{"formula": "LaMg2", "sg": "P63/mmc", "xc": "r2SCAN", "plasma energy [eV]": 2.4, "root mean square Fermi speed [×10⁶ m/s]": 0.26, "states of both spins at Fermi level [per eV per atom]": 0.99, "electron phonon coupling lambda": 0.81, "transport electron phonon coupling": 0.78, "phonon energy below which half of the transport coupling lies [meV]": 6.9}